Calculated properties

tetragonal Na₂HgSiS₄ (No. 82) by r2SCAN+rVV10 => computed least direct gap with spin-orbit coupling 2.88 eV
monoclinic SrLaAuSe₃ (No. 11) by r2SCAN+rVV10 => computed least direct gap with spin-orbit coupling 0.40 eV
tetragonal BaCaLaBiO₆ (No. 134) by DFT (r2SCAN) => computed least direct gap with spin-orbit coupling 2.93 eV
orthorhombic Cs₂PbCuCl₅ (No. 36) by r2SCAN+rVV10 => computed least direct gap with spin-orbit coupling 1.63 eV
tetragonal Zr₂Pd₂GaBi (No. 122) by DFT (r2SCAN) => computed least direct gap with spin-orbit coupling 0.53 eV
monoclinic K₂Cd₂PoO₆ (No. 12) by DFT (r2SCAN) => computed least direct gap with spin-orbit coupling 1.50 eV
RbNa2NpO5 (Immm) by DFT (r2SCAN) => computed least direct gap with spin-orbit coupling 1.05 eV
K3Mg2SnCl9 (P-3m1) by r2SCAN+rVV10 => computed least direct gap with spin-orbit coupling 3.92 eV
YBiO2I2 (P4mm) by r2SCAN+rVV10 => computed least direct gap with spin-orbit coupling 1.91 eV
trigonal Ta₃SBr₄Cl₃ (No. 156) by r2SCAN+rVV10 => computed least direct gap with spin-orbit coupling 1.11 eV
2D layered perovskite cesium antimony iodide by r2SCAN+rVV10 => computed least direct gap with spin-orbit coupling 1.42 eV
orthorhombic Ra₂HgSb₂ (No. 72) by r2SCAN+rVV10 => computed least direct gap with spin-orbit coupling 0.33 eV
triclinic LiTl₂AgF₈ (No. 2) by DFT (r2SCAN) => computed least direct gap with spin-orbit coupling 0.24 eV
triclinic C₅H₈BrIN₂OS (No. 2) by r2SCAN+rVV10 => computed least direct gap with spin-orbit coupling 2.60 eV
UMoO6 (P21/c) by DFT (r2SCAN) => computed least direct gap with spin-orbit coupling 2.30 eV
monoclinic TlCuZn₂Br₆ (No. 15) by r2SCAN+rVV10 => computed least direct gap with spin-orbit coupling 2.53 eV
trigonal PdAlPaO₆ (No. 149) by DFT (r2SCAN) => computed least direct gap with spin-orbit coupling 2.02 eV
orthorhombic Na₂AuSb (No. 63) by r2SCAN+rVV10 => computed least direct gap with spin-orbit coupling 0.44 eV
trigonal CsKPbF₆ (No. 149) by DFT (r2SCAN) => computed least direct gap with spin-orbit coupling 4.62 eV
cubic Cs₂LiAsI₆ (No. 225) by r2SCAN+rVV10 => computed least direct gap with spin-orbit coupling 1.76 eV
tetragonal RaBr₂F₈ (No. 82) by DFT (r2SCAN) => computed least direct gap with spin-orbit coupling 3.86 eV
In3TeI7 (P3m1) by r2SCAN+rVV10 => computed least direct gap with spin-orbit coupling 1.14 eV
LiCaPaS4 (Imma) by r2SCAN+rVV10 => computed least direct gap with spin-orbit coupling 1.70 eV
monoclinic RbAuSe₃ (No. 15) by r2SCAN+rVV10 => computed least direct gap with spin-orbit coupling 1.48 eV